First-principles data

According to DLPNO-CCSD(T)/CBS//B3LYP-D4 plus ωB97M-V/SMD solvation, the cleavage of the Si-N bond in SiH₂(NH₂)-NHSiH₃ (a model cluster for hydrogen-rich silicon nitride or polysilazane) by aqueous HF (1 M etchant, 3 more waters treated explicitly, associative channel) (remark: this method missed its lab check; the change with temperature is unreliable; probably overstates the barrier, as another protonated group would leave first; ωB97M-V's Si-N barriers are far below those from measured etch rates) has a log10 of the Eyring rate constant per bond (s⁻¹) at 80 °C and 1 M etchant of 2.2.
According to transition-state theory on r2SCAN+rVV10, one NH3 molecule in phosphosilicate glass with one P to eight Si (modelled as Si32P4O74) (at one cell's bottleneck, in a ring of 8 Si, 1 P and 9 O atoms, centred 1.62 Å from the nearest atom of the undisturbed glass, closest contact N to Si 1.88 Å) (remark: not checked against measurements; the glass is a bond-switching model; a lower path may be missing; uncertain by an order of magnitude or more; a real film may be far more permeable) has a common logarithm of that cell's permeation coefficient in mol/(m s Pa) for a dilute gas at 200 °C of -21.2, a common logarithm of that cell's permeation coefficient in mol/(m s Pa) for a dilute gas at 400 °C of -19.7 and a common logarithm of that cell's permeation coefficient in mol/(m s Pa) for a dilute gas at 900 °C of -18.1.
At the PBE0-D3(BJ)/SMD//B3LYP-D4 level, Si–O bond cleavage in Si(OH)F₂-OSiH₃ (a cluster model of SiO₂) by NH₂O⁻ in aqueous solution (1 M etchant, 3 more waters treated explicitly, associative channel) (remark: this method missed its lab check) shows a largest free energy barrier at 25 °C measured from the reactants or any preceding minimum of 70.0 kJ mol⁻¹ and a log10 of the Eyring rate constant per bond (s⁻¹) at 25 °C and 1 M etchant of 0.5.
At the DFT (r2SCAN) level, an In atom (bonded to 6 O at 2.05 to 2.31 Å) in amorphous indium-gallium oxide (3:1 In:Ga) (quenched sample no. 1, free of defects) (remark: such values missed their lab check, which had only other elements; a learned potential made the glass) shows an indium-115 quadrupolar coupling C_Q of -243 MHz and an EFG tensor asymmetry of 0.40.
According to RPBE, B2 ScAg (Pm-3m) (remark: not checked against measurements) has a ballistic conductance per unit area across the (001) plane of 0.635 ×10¹⁵ S/m², a ballistic conductance per unit area across the (110) plane of 0.703 ×10¹⁵ S/m², a ballistic conductance per unit area across the (111) plane of 0.732 ×10¹⁵ S/m² and an orientation-averaged ballistic conductance per unit area of 0.698 ×10¹⁵ S/m².
According to RPBE//r2SCAN+rVV10, the reaction Ge (second layer) + Si (top layer) → Ge (top layer) + Si (second layer) (direct exchange between the top two layers; the two bonded atoms swap places directly, with no adatom or vacancy to help) on Cl/Si(001)-(2×1) with ε∥ = −3.0% (surface supercell of 2.22 nm²) (remark: not checked against measurements; a structure isn't fully relaxed) has an E_act of 2.72 eV, a reverse activation energy of 2.44 eV and an overall energy barrier (largest rise from any state to a later one) of 2.72 eV.
According to HSE06 on r2SCAN geometries, an In atom (bonded to 6 O at 2.12 to 2.29 Å) in amorphous InGaZnO4 of low density (5.53 g/cm³) (defect-free, quenched sample 1) (remark: such values missed their lab check, which had only other elements; a learned potential made the glass) has an indium-115 quadrupolar coupling C_Q of 207 MHz.
At the hybrid DFT (HSE06) level, an O atom (bonded to 3 Al at 1.74 to 1.79 Å; 2.3 Å from the defect's centre; 5.2 Å into the amorphous Al2O3 from the interface) at an O vacancy (charge 0; 4.2 Å into the amorphous Al2O3 from the interface) in a stack of a-Al₂O₃ on a-In₃GaZn₂O₈ (remark: one small model of the interface) shows a q_IAO(O) in the ground state of -0.90 e.
At the DFT (r2SCAN) level, amorphous Ga-Zn-O (Ga:Zn = 1:1) containing one interstitial O₂ molecule (charge -2, as a peroxide ion, with O bonded to Ga at 1.91 Å, Zn at 2.04 Å, and O bonded to Zn at 1.99 Å, Zn at 2.00 Å) (remark: a learned potential made the glass) shows an O–O bond distance of 1.472 Å, an ω_max of the defect (harmonic, host fixed) of 896 cm-1 and an avg. Bader charge per atom of that O of -0.71 e.
According to rev-vdW-DF2, the reaction CH2CH2OH* → CH2CHOH* + H* on Rh(111) has a stretched C-H bond length in the TS geometry (bond breaking) of 1.50 Å, a TS imaginary mode frequency with a frozen slab (absolute value) of 827 cm-1, a q_ads(TS), net Bader charge of -0.06 e and a ZPE correction to the forward barrier of -0.16 eV.
According to r2SCAN+rVV10, polar orthorhombic (Pca21) Hf0.5Zr0.5O2 with La on 6.25% of the cation sites and compensating vacancies on 1.56% of the O sites ((001) film at 0% biaxial strain, one quasi-random Hf15Zr15La2O63 cell, single domain, axis 1 the long one and 3 along the polarization as counted from fluorite) (remark: not checked against measurements) has an elastic stiffness C11 of 357 GPa, an elastic stiffness C22 of 364 GPa, an elastic stiffness C33 of 364 GPa, an elastic stiffness C23 of 124 GPa, an elastic stiffness C13 of 111 GPa and an elastic stiffness C12 of 139 GPa.
According to RPBE ΔSCF on r2SCAN+rVV10 geometries, an O atom (bonded to 3 Cu of the surface) of reacted N2O (split into N2 (on Cu) and O (on Cu)) on clean (111) surface of copper (adsorbed at a surface density of 1.14 × 10¹⁴ per cm²) (remark: other products may be lower) has an O 1s core-level binding energy relative to EF (calibrated against one experimental peak) of 528.84 eV.
At the rev-vdW-DF2 level, conversion of one Ru(CH₂CHCHCH₂)(CO)₃(g) with 4 O₂(g) to Ru(s), releasing 4 CO₂(g), 3 CO(g) and 3 H₂(g) (remark: this method missed its lab check, putting depositions too far uphill) shows a reaction energy without zero-point or thermal corrections of -13.47 eV, a Gibbs free energy of reaction at 200 °C and 1 bar partial pressure of each gas of -17.02 eV, a Gibbs free energy of reaction at 300 °C and 1 bar partial pressure of each gas of -17.64 eV and a Gibbs free energy of reaction at 400 °C and 1 bar partial pressure of each gas of -18.26 eV.
According to HSE06 + Boltzmann transport with a constant mean free path, SnIrY (Pnma) (after r2SCAN structural relaxation, unit cell with b < a < c) (remark: the same calculation in r2SCAN missed its lab check; a component's sign depends on the scattering that is assumed; so anisotropic that a polycrystal's value can lie far from the mean) has an ordinary Hall coefficient R0 at 295 K in a weak field parallel to a (negative for electron-like carriers) of 3.43 ×10⁻¹⁰ m³/C, an ordinary Hall coefficient R0 at 295 K in a weak field parallel to b (negative for electron-like carriers) of -0.589 ×10⁻¹⁰ m³/C, a low-field ordinary Hall coefficient RH at 295 K for B ∥ c of 0.765 ×10⁻¹⁰ m³/C and a low-field ordinary Hall constant at 295 K, averaged over field directions (positive if hole-like) of 1.20 ×10⁻¹⁰ m³/C.
According to r2SCAN+rVV10, an m-Hf₀.₅Zr₀.₅O₂ (010) slab in vacuum (P21/c, 5 cation layers) (interleaved Hf and Zr atomic planes, adsorbate-free) (remark: not checked against measurements; it may have no barrier to the lower form; only metastable) has an average M–O_2c bond length at the higher-vacuum-level surface of 1.98 Å, a ⟨q_Bader⟩ of O bound to 2 cations at the higher-E_vac surface of -1.24 e, an average M–O_4c bond length at the higher-vacuum-level surface of 2.23 Å and a ⟨q_Bader⟩ of O bound to 4 cations at the higher-E_vac surface of -1.37 e.
At the r2SCAN ΔSCF on r2SCAN+rVV10 geometries level, a C atom (in C6H19N2Si, which has no bond to the surface; bonded to 3 H and Si; C-Si 1.85 Å) of reacted SiMe2(NMe2)2 (turned into C6H19N2Si (with H from the slab, with no bond to the surface)) on anatase TiO₂(001) hydroxylated to 4.7 terminal OH groups/nm² (adsorbed at a surface density of 0.78 × 10¹⁴ per cm²) (remark: its lab check passed, but had no case like this; the real surface's full reconstruction is left out; other products may be lower) shows a BE(C 1s) relative to E_vac of the surface prior to adsorption (single-line experimental calibration) of 290.45 eV.
At the rev-vdW-DF2//r2SCAN+rVV10 level, the reaction RuCp2 → C10H9Ru* + H* (by C-H scission; RuCp2 = bis(cyclopentadienyl)ruthenium) on bare NiAl(110) surface (supercell area of 0.92 nm²) (remark: r2SCAN+rVV10 missed its lab check on barriers) shows an activation energy Ea referenced to the adsorbed state of 0.89 eV and a transition-state level, with the zero of energy at the separated reactants of 0.30 eV.
At the scalar-relativistic LDA level, an isolated system of one neutral hydrogen atom and one neutral mercury atom (most stable electronic state found, E = 0 for the dissociated atoms) (remark: not checked against measurements) shows an interaction energy at a separation of 0.3 Å of 538.3 eV, an interaction energy at a separation of 0.35 Å of 372.4 eV, an interaction energy at a separation of 0.4 Å of 264.2 eV, an interaction energy at a separation of 0.45 Å of 190.8 eV, an interaction energy at a separation of 0.5 Å of 139.7 eV and an interaction energy at a separation of 0.6 Å of 77.75 eV.
According to DFT (r2SCAN), Ni at the Σ5 (310)[001] symmetric tilt grain boundary in bcc Mo (one solute atom per 0.78 nm²) (remark: only its sign was checked against measurements) has a solute-induced change in the work of separation per solute atom in the Rice-Wang model, lowest-energy site on either fracture surface (negative = embrittling) of -0.77 eV and a ΔW_sep per unit area with the solute on its preferred fracture surface, at the most stable site of -0.16 J/m^2.
At the r2SCAN+rVV10 level, w-MgSe with a 180° domain wall on (213̄0) (at +3% biaxial strain transverse to the polar axis, IDB* domain wall, kink-to-kink distance 2½ cells, step carried by the kinks already present) (remark: this method missed its lab check) shows a dilation across the domain wall of 7 pm.
At the LDA on r2SCAN+rVV10 geometries level, an m-ZrO₂ (1̄11) slab in vacuum (P21/c, 2 cation layers) (H₂O uptake: 4 per 44 Å² per face) (remark: the same calculation in r2SCAN+rVV10 missed its lab check) shows a surface energy (mean of both faces, relative to the crystal and free H2O at 0 K) of -0.8 J/m^2 and a ΔE per adsorbed H₂O with respect to the clean film (negative when adsorption is favored) of -1.429 eV.
At the DFT (PBEsol) level, Ga/Nb co-substituted Pca2₁ ZrO₂ (Ga on 6.25% of cation sites, Nb on 6.25% of cation sites) (σ = 0, one Zr₂₈Ga₂Nb₂O₆₄ SQS supercell, coherent polarization reversal with polar/spacer layer exchange) (remark: not checked against measurements; another path to the same state is lower) shows an energy barrier for polarization reversal of 72.6 meV per formula unit.
At the rev-vdW-DF2 level, Ni(cyclo[CCHCHCHCH])Cp adsorbed on Ni/Si-terminated NiSi(111) (remark: this method missed its lab check) shows a reaction energy of formation from solid nickel, gaseous CH₄ and gaseous H₂ of 9.81 eV.
At the r2SCAN ΔSCF on r2SCAN+rVV10 geometries level, a Zn atom (bonded to 2 C, and to N of the surface) of intact adsorbed ZnEt2 on β-Si₃N₄(0001) (6.0 NH₂/nm², 6.0 NH/nm²) (adsorbed at a surface density of 0.67 × 10¹⁴ per cm²) (remark: its lab check passed, but had no case like this; its calibration, in a metal, may not carry over) shows a BE(Zn 2p3/2) relative to E_vac of the surface prior to adsorption (single-line experimental calibration) of 1025.39 eV.
At the rev-vdW-DF2 level, tungsten replacing one aluminum atom in the outermost layer of the (110) surface of CoAl terminated by aluminum and cobalt shows a h_W above the clean-surface top atomic plane of -0.10 Å, a Δr(W) relative to the lattice site of 0.10 Å, a distance from the tungsten atom to its nearest cobalt neighbor of 2.43 Å, a distance from the tungsten atom to its nearest aluminum neighbor of 2.86 Å, a Bader charge of the tungsten atom of 0.27 e and a maximum atomic displacement d_max in the host of 0.10 Å.
At the LAK on r2SCAN geometries level, an O atom (bonded to 2 In and 2 Zn; 2.43 Å from the defect) at interstitial H (charge -1; as H on metal; nearest metals Zn at 1.7 Å, In at 2.0 Å, Ga at 2.7 Å, In at 3.2 Å and In at 3.3 Å) in amorphous mixed oxide of indium, gallium and zinc in the atomic proportions 2:1:1 (remark: such values missed their lab check; a learned potential made the glass; usually not the lowest form at this charge) shows a ¹⁷O quadrupole coupling C_Q (eQV_zz/h) of -2.97 MHz.
According to r2SCAN+rVV10, one Zn atom on free-standing pristine monolayer 1T-HfSe2 (where it lands) has a Zn Bader charge of 0.10 e, a Hirshfeld-partitioned spin magnetization on Zn of 0.00 Bohr magnetons, a N↑ − N↓ of 0 Bohr magnetons and a minimum Zn–Se separation of 3.27 Å.
According to DFT (r2SCAN), an O atom (bonded to 4 In at 2.12 to 2.40 Å) in In₂O₃ in the amorphous state (quenched sample no. 1, free of defects) (remark: such values missed their lab check; a learned potential made the glass; the sign means little, as η is near 1) has a ¹⁷O quadrupole coupling C_Q (eQV_zz/h) of 1.96 MHz and an EFG tensor asymmetry of 0.95.
At the rev-vdW-DF2//r2SCAN+rVV10 level, the removal of one surface atom as H2O(g) on wurtzite ZnO(101̄0) (initially clean) at a coverage of 4.5 HBr/nm² (cell area 1.34 nm²) (remark: not checked against measurements; an upper bound) shows a minimum removal energy over the sites sampled, any ligands coming from the surface of 1.95 eV.
According to CCSD(T)//ωB97X-D3(BJ), the dissociative attachment process e + HfCl₄ → Cl⁻ + HfCl₃ in the gas phase (remark: not checked against measurements) has a reaction threshold energy from thermochemistry at 0 K of 1.67 eV.
At the PBEsol with spin–orbit coupling + Landauer transport level, the Σ55 (9-52)[11-2] symmetric tilt grain boundary in fcc Ir (remark: the same calculation in r2SCAN missed its lab check) shows an areal resistance of 0.638 fΩ m², an electron reflection coefficient R (mean) of 55.3 % and an area-normalized Landauer conductance of 0.8663 ×10¹⁵ S/m².
At the r2SCAN+rVV10//rev-vdW-DF2 level, the elementary step TaI₅* + AlCl₃* → AlCl₃I* + TaI₄* on Al-terminated Al₃Ta(110) (remark: the same calculation in rev-vdW-DF2 missed its lab check; close to its periodic image, so may depend on the cell's size; further bonds break past the saddle) shows an Ea relative to separately adsorbed reactants of 0.68 eV.